1. NiHfSi$_2$ in P4/nmm, No. 129, Ag incorporated on the Ni sublattice (AgNi), 1/8 substitution: r2SCAN meta-GGA substitution energy 2.24 eV
2. L10 RhV, Ge incorporated on the Rh sublattice ($\mathrm{Ge_{Rh}}$), 1/16 substitution: GGA-PBEsol substitution energy -0.30 eV
3. Co$_2$Y$_5$Si in Fmmm, No. 69, La incorporated on the Y sublattice (LaY) (5-fold site), 1/20 substitution: PET-MAD-S 1.6 (machine-learned potential) substitution energy 0.16 eV
4. In$_3$Zn$_8$La$_3$ in C2/m, No. 12, Ga incorporated on the In sublattice (GaIn) (8-fold site), 1/6 substitution: PET-OMat-S (machine-learned potential) substitution energy -0.10 eV
5. Nb2Ni2GeSi in P4mm, Ta substituting for Nb (next to 4 Ge, 4 Nb, 4 Ni and 1 Si), 1 in 8: optB88-vdW substitution energy 0.23 eV
6. Cs2PbPdCl6 in Fm-3m, Pt substituting for Pd, 1 in 4: r2SCAN meta-GGA substitution energy 0.84 eV
7. In7GaAs4Sb4 in Pm, Te substituting for As (site 4 of 4), 1 in 8: PET-OMat-S (machine-learned potential) substitution energy -0.20 eV
8. In4GaAl3P8 in Cm, Ge substituting for Al (site 2 of 2), 1 in 6: BLYP (remark: doubtful: it includes the strain energy of another functional's geometry) substitution energy 2.47 eV
9. Rh2O3(II)-type aluminum oxide, In incorporated on the Al sublattice (InAl), 1/16 substitution: GGA-PBEsol (remark: doubtful: the cell isn't fully relaxed) substitution energy 4.40 eV
10. Ga$_4$GeSb$_2$Se in I$\bar{4}$2m, No. 121, Bi incorporated on the Sb sublattice (BiSb), 1/10 substitution: GGA-PBEsol substitution energy 0.45 eV
11. Y$_2$PTe in R3m, No. 160, Zr incorporated on the Y sublattice (ZrY) (3-fold site), 1/14 substitution: GGA-PBEsol substitution energy 0.80 eV
12. ordered W$_{0.75}$Mo$_{0.25}$ in C2/m, No. 12, Nb incorporated on the Mo sublattice (NbMo), 1/8 substitution: r2SCAN meta-GGA substitution energy -0.36 eV
13. Sn$_3$HfS$_7$Se in R3m, No. 160, Ga incorporated on the Sn sublattice (GaSn), 1/12 substitution: HSE06 hybrid DFT (remark: doubtful: it includes the strain energy of another functional's geometry) substitution energy 1.14 eV
14. Sr3Au3Al2 in P21/m, Cu substituting for Au (8-fold site), 1 in 12: r2SCAN+SOC (remark: doubtful: it includes the strain energy of another functional's geometry) substitution energy 1.74 eV
15. RhY$_3$Si$_3$ in P$\bar{1}$, No. 2, Pt incorporated on the Rh sublattice (PtRh), 1/4 substitution: r2SCAN+SOC (remark: doubtful: it includes the strain energy of another functional's geometry) substitution energy -0.27 eV
16. Al$_3$Ca$_2$Si$_4$ in P2$_1$, No. 4, Na incorporated on the Ca sublattice (NaCa) (site 1 of 2), 1/8 substitution: SevenNet-l3i5 (machine-learned potential) substitution energy 1.18 eV
17. In$_3$ScY$_2$Se$_6$ in C2/m, No. 12, Gd incorporated on the Y sublattice (GdY), 1/6 substitution: GGA-PBEsol substitution energy 0.02 eV
18. CuK$_2$P in Cmcm, No. 63, Ni incorporated on the Cu sublattice (NiCu), 1/8 substitution: WC (remark: doubtful: it includes the strain energy of another functional's geometry) substitution energy 0.76 eV
19. Mg9InSn2 in P4/mmm, Pb substituting for In, 1 in 4: r2SCAN+SOC (remark: doubtful: it includes the strain energy of another functional's geometry) substitution energy 0.07 eV
20. FrZnAs in P-6m2, In substituting for Zn, 1 in 12: r2SCAN+rVV10 substitution energy 0.81 eV
21. SnPb$_3$S$_4$ in Pmn2$_1$, No. 31, Se incorporated on the S sublattice (SeS) (site 2 of 3), 1/16 substitution: HSE06 hybrid DFT (remark: doubtful: it includes the strain energy of another functional's geometry) substitution energy 0.01 eV
22. 1T-titanium(IV) sulfide, vanadium incorporated on the Ti sublattice, 1/9 substitution: HSE06+D3(BJ) (remark: doubtful: it includes the strain energy of another functional's geometry) substitution energy 1.70 eV
23. Zn$_8$S$_4$Se$_3$Te in P3m1, No. 156, P incorporated on the S sublattice (PS) (site 3 of 4), 1/12 substitution: GGA-PBEsol substitution energy 2.10 eV
24. Zn$_2$PtBa$_2$ in C2/m, No. 12, Au incorporated on the Pt sublattice (AuPt), 1/6 substitution: GGA-PBEsol substitution energy 0.35 eV
25. rock-salt tin(II) telluride in Fm$\bar{3}$m, No. 225, Na incorporated on the Sn sublattice (NaSn), 1/16 substitution: r2SCAN meta-GGA (remark: doubtful) substitution energy -1.34 eV
26. Ni$_6$PdFe in P$\bar{6}$m2, No. 187, Mn incorporated on the Ni sublattice (MnNi) (site 1 of 2), 1/18 substitution: r2SCAN meta-GGA substitution energy -0.57 eV
27. zircon-type scandium vanadate, Ta incorporated on the Sc sublattice ($\mathrm{Ta_{Sc}}$), 1/6 substitution: HSE06 hybrid DFT substitution energy 2.68 eV
28. IrPbNaH$_6$ in F$\bar{4}$3m, No. 216, Pt incorporated on the Ir sublattice (PtIr), 1/4 substitution: AM05 substitution energy 1.08 eV
29. Y4Bi3 in I-43d, Cd substituting for Bi, 1 in 12: r2SCAN+rVV10+SOC (remark: doubtful: it includes the strain energy of another functional's geometry) substitution energy 1.48 eV
30. trirutile VTa$_2$O$_6$, Si incorporated on the O sublattice ($\mathrm{Si_{O}}$) (site 1 of 2), 1/24 substitution: HSE06 hybrid DFT (remark: not the ground state; doubtful: it includes the strain energy of another functional's geometry) substitution energy 9.00 eV
31. AgPt$_3$ in P$\bar{6}$m2, No. 187, Au incorporated on the Ag sublattice (AuAg), 1/9 substitution: PET-OMAD-S (machine-learned potential) substitution energy 0.06 eV
32. α′-InAg$_3$, Bi incorporated on the In sublattice (BiIn), 1/8 substitution: GGA-PBEsol (remark: doubtful) substitution energy 0.65 eV